DFT-r2SCAN gives monoclinic In$_{2}$Al$_{4}$Ga$_{2}$As$_{5}$N$_{3}$ in Pm an avg. NN distance (Ga) of 2.063 Å and an avg. NN distance (Al) of 1.955 Å.
r²SCAN+D3(BJ) predicts that triclinic AlGaB$_{10}$N$_{10}$As$_{2}$ in P1 has an avg. NN distance (Ga) of 1.936 Å.
rVV10 predicts that monoclinic Al$_{4}$Ga$_{2}$As$_{3}$I$_{3}$ in Cm has an avg. NN distance (Ga) of 2.515 Å and an avg. NN distance (Al) of 2.502 Å.
DFT-PBE predicts that In2Al5GaN2As6 in Cm has an avg. NN distance (Ga) of 2.010 Å and an avg. NN distance (Al) of 2.112 Å.